Computed values

We ran rVV10 on C$_{32}$H$_{22}$CuN$_8$O$_4$S$_4$ (space group P1, no. 1) and found that its maximum local spin moment is 0.341 μ_B. When Mg$_3$MnO$_4$ (space group Pmmm, no. 47) ((010)-plane biaxial strain: +1.6%, cell clamped out of plane) is calculated with r²SCAN, the maximum local spin moment is 4.303 μ_B, the orbital magnetic moment of the most magnetic element is 0.002 μ_B, the elastic strain energy is 5.677 meV atom⁻¹ and the mean in-plane stress σ$_∥$ (positive = tensile) is 5.595 GPa. We ran HSE on GdSCl (space group P4/nmm, no. 129) and found that its maximum local spin moment is 6.866 μ_B. We ran r²SCAN on YFeO$_3$ (yttrium orthoferrite) (space group P4mm, no. 99) (remark: not the ground state) and found that its maximum local spin moment is 4.089 μ_B and its relative energy vs. the R$\bar{3}$c polymorph is 92.66 meV atom⁻¹. Measurements on USn3 (Pm-3m) find a Debye temperature of 196 K (Cu3Au type, calorimetric, specific heat). When USn$_3$ (space group Pm$\bar{3}$m, no. 221) is calculated with HSE (remark: not the ground state; doubtful), the maximum local spin moment is 2.604 μ_B, the Hill-averaged Poisson ratio is 0.303, the polycrystalline longitudinal sound velocity is 3.197 km s⁻¹, the isotropic aggregate V$_S$ is 1.698 km s⁻¹ and the Debye temperature from elastic constants is 190.9 K. We ran r²SCAN+D3(BJ)-ATM on C$_{10}$H$_8$Cl$_2$CuI$_2$N$_2$ (space group P$\bar{1}$, no. 2) and found that its maximum local spin moment is 0.595 μ_B. When a sheet of AmOBr (americium oxybromide) (isotropic in-plane strain of +1.5%) is calculated with PBEsol+U, the maximum local spin moment is 5.370 μ_B, the elastic strain energy is 4.237 meV atom⁻¹ and the average in-plane stress (tensile positive) is 1.776 N/m. We ran TASK on Pu$_2$O$_2$Te (space group P$\bar{3}$m1, no. 164) and found that its maximum local spin moment is 5.155 μ_B.